Calculated properties

the gas-phase reaction Al(CH3CH(CH2)CH3)2(MeCp) → Al(MeCp) + CH3CH(CH3)CH2CH2CH(CH3)CH3 by PBE0-D3(BJ) (remark: not checked against measurements) → heat of reaction, ΔH, at 298 K 35.8 kJ mol⁻¹, ΔrS at 298 K, 1 bar 165 J/(mol K)
gas-phase reaction Al(CH3CH(CH2)CH3)F2 → Al(CH3)F2 + CH3CHCH2 by ωB97M-V//PBE0-D3(BJ) (remark: this method missed its lab check) → heat of reaction, ΔH, at 298 K 79.3 kJ mol⁻¹
the gas-phase ligand exchange TiF4 + Si2H6 → TiHF3 + SiH3SiH2F by PBE0-D3(BJ)//ωB97X-D3(BJ) (remark: not checked against measurements) → reaction enthalpy ΔH_r (298 K) 85.7 kJ mol⁻¹
gas-phase silylation Ru(CH3)Cp(CO)2 + Si2H6 → Ru(SiH3)Cp(CO)2 + SiH3CH3 by r²SCAN-D4//ωB97X-D3(BJ) (remark: not checked against measurements) → reaction enthalpy ΔH_r (298 K) -120.0 kJ mol⁻¹
gas-phase reaction TaCl5 + H2 → TaHCl4 + HCl by ωB97M(2)//PBE0-D3(BJ) (remark: not checked against measurements) → ΔrH(298 K) 109.1 kJ mol⁻¹
gas-phase reaction BHBr2 → BBr + HBr by ωB97M(2)//PBE0-D3(BJ) (remark: not checked against measurements) → heat of reaction, ΔH, at 298 K 346.2 kJ mol⁻¹
gas-phase reaction HfCp2Cl2 + cyclo[OSiH2OSiH2] → Hf(OSiH2OSiH2Cl)Cp2Cl, second reactant: a molecular model of a siloxane ring of two Si; surface modeled: silica by PBE0-D3(BJ)//ωB97X-D3(BJ) (remark: not checked against measurements) → reaction enthalpy ΔH_r (298 K) -119.8 kJ mol⁻¹
the gas-phase protolysis Ru(CH3)Cp(CO)2 + CH3OH → Ru(CH3O)Cp(CO)2 + CH4 by r²SCAN-D4//ωB97X-D3(BJ) (remark: the same calculation in ωB97M-V missed its lab check on transition metals' reaction enthalpies) → reaction enthalpy ΔH_r (298 K) -8.0 kJ mol⁻¹
gas-phase reaction POF3 → PF3 + O by PBE0-D3(BJ) (remark: not checked against measurements) → heat of reaction, ΔH, at 298 K 535.1 kJ mol⁻¹, ΔrS at 298 K, 1 bar 148 J/(mol K)
gas-phase reaction GeH3(SH) → GeH2 + H2S by ωB97M-V//PBE0-D3(BJ) (remark: not checked against measurements) → ΔrH(298 K) 178.6 kJ mol⁻¹, Gibbs free energy change of the reaction at 298 K and 1 bar 137 kJ mol⁻¹, Gibbs free energy change of the reaction at 500 K and 1 bar 109 kJ mol⁻¹, Gibbs free energy change of the reaction at 700 K and 1 bar 82 kJ mol⁻¹
reaction of Al(CH₃)₃ with HCl to form Al(CH₃)₂Cl and CH₄ in the gas phase by ωB97M-V//ωB97X-D3(BJ) → reaction enthalpy ΔH_r (298 K) -173.7 kJ mol⁻¹, Gibbs free energy change for the reaction at 100 °C and 1 bar -172.3 kJ mol⁻¹, Gibbs free energy change for the reaction at 200 °C and 1 bar -172.0 kJ mol⁻¹, Gibbs free energy change for the reaction at 300 °C and 1 bar -171.5 kJ mol⁻¹, Gibbs free energy change for the reaction at 400 °C and 1 bar -170.9 kJ mol⁻¹
gas-phase reaction SnMe3(OEt) → SnMe3(OH) + C2H4 by PBE0-D3(BJ) (remark: not checked against measurements) → ΔrH(298 K) 67.4 kJ mol⁻¹, molar reaction entropy Δ_rS_m at 298 K and 1 bar 162 J/(mol K)
gas-phase reaction Rh(MeCp)(chd) → Rh(cyclo[CH2CHCHCHCHCH]) + MeCpH, MeCpH: 1-methylcyclopentadiene, chd: 1,3-cyclohexadiene by optB88-vdW//PBE0-D3(BJ) (remark: not checked against measurements; a ground state's spin is unsure) → heat of reaction, ΔH, at 298 K 326.7 kJ mol⁻¹
gas-phase reaction AlH(CH3)2 → Al(CH3) + CH4 by PBE0-D3(BJ) (remark: not checked against measurements) → heat of reaction, ΔH, at 298 K 106.1 kJ mol⁻¹, ΔrS at 298 K, 1 bar 108 J/(mol K)
the gas-phase ligand exchange PtF6 + Al(CH3)3 → Pt(CH3)F5 + Al(CH3)2F by CCSD(T)//ωB97X-D3(BJ) (remark: not checked against measurements; a large T1 diagnostic; a species has a lower, rearranged form; strong spin-orbit coupling is left out; a species is a high-lying triplet, not what would really form) → reaction enthalpy ΔH_r (298 K) -309.2 kJ mol⁻¹
the gas-phase reaction Si(CH3)3(N(CH3)2) + B(OH)(OSiH3)2 → Si(CH3)3(OB(OSiH3)2) + HN(CH3)2, second reactant: a molecular model of boron's hydroxyl; surface modeled: silica by ωB97M-V//ωB97X-D3(BJ) (remark: not checked against measurements) → reaction enthalpy ΔH_r (298 K) -60.1 kJ mol⁻¹, Gibbs free energy change for the reaction at 100 °C and 1 bar -55.4 kJ mol⁻¹, Gibbs free energy change for the reaction at 200 °C and 1 bar -53.5 kJ mol⁻¹, Gibbs free energy change for the reaction at 300 °C and 1 bar -51.5 kJ mol⁻¹, Gibbs free energy change for the reaction at 400 °C and 1 bar -49.4 kJ mol⁻¹
gas-phase reaction Al(Me-amd)Cl2 → Al(CH3)Cl2 + CH3NCNCH3, Me-amd: N,N'-dimethylacetamidinate by RPBE//PBE0-D3(BJ) (remark: not checked against measurements) → heat of reaction, ΔH, at 298 K 205.6 kJ mol⁻¹
the gas-phase ligand exchange CuCl + SiH2Cl2 → CuH + SiHCl3 by CCSD(T)//ωB97X-D3(BJ) (remark: not checked against measurements) → reaction enthalpy ΔH_r (298 K) 26.9 kJ mol⁻¹
the gas-phase oxidative addition CoCp(CO) + NH3 → CoH(NH2)Cp(CO) by ωB97M-V//ωB97X-D3(BJ) (remark: this method missed its lab check on transition metals' reaction enthalpies) → reaction enthalpy ΔH_r (298 K) 72.2 kJ mol⁻¹, Gibbs free energy change for the reaction at 100 °C and 1 bar 133.1 kJ mol⁻¹, Gibbs free energy change for the reaction at 200 °C and 1 bar 149.4 kJ mol⁻¹, Gibbs free energy change for the reaction at 300 °C and 1 bar 165.5 kJ mol⁻¹, Gibbs free energy change for the reaction at 400 °C and 1 bar 181.3 kJ mol⁻¹
gas-phase abstraction Ru(dmbd)(CO)3 + NH2 → Ru(CH3C(CH2)C(CH2)CH2)(CO)3 + NH3, dmbd: 2,3-dimethylbutadiene by r²SCAN-D4//ωB97X-D3(BJ) (remark: the same calculation in ωB97M-V missed its lab check on transition metals' reaction enthalpies) → reaction enthalpy ΔH_r (298 K) -62.5 kJ mol⁻¹
the gas-phase protolysis Al(C2H5)3 + N2H4 → Al(NH2NH)(C2H5)2 + C2H6 by ωB97M-V//ωB97X-D3(BJ) → reaction enthalpy ΔH_r (298 K) -113.0 kJ mol⁻¹, Gibbs free energy change for the reaction at 100 °C and 1 bar -105.9 kJ mol⁻¹, Gibbs free energy change for the reaction at 200 °C and 1 bar -104.7 kJ mol⁻¹, Gibbs free energy change for the reaction at 300 °C and 1 bar -103.7 kJ mol⁻¹, Gibbs free energy change for the reaction at 400 °C and 1 bar -102.7 kJ mol⁻¹
the gas-phase reaction WF6 + H2O → WF5(OH) + HF by CCSD(T)//PBE0-D3(BJ) (remark: not checked against measurements) → ΔrH(298 K) 15.2 kJ mol⁻¹
gas-phase reaction In(OEt)3 + HF → InF(OEt)2 + EtOH by r²SCAN-D4//PBE0-D3(BJ) (remark: not checked against measurements) → ΔrH(298 K) -32.8 kJ mol⁻¹
gas-phase reaction Pt(CH3)2(CO)2 → Pt(CH3)2(CO) + CO by ωB97M(2)//PBE0-D3(BJ) (remark: not checked against measurements) → heat of reaction, ΔH, at 298 K 145.2 kJ mol⁻¹